DFT results

Formula & Symmetry & Theory & in-plane (ab) hole effective mass [m₀] & m*_h,∥c [m₀] \\
\hline
Rb2Pb2Si2O7 & P-3m1 & DFT-r2SCAN & 2.9 & 17 \\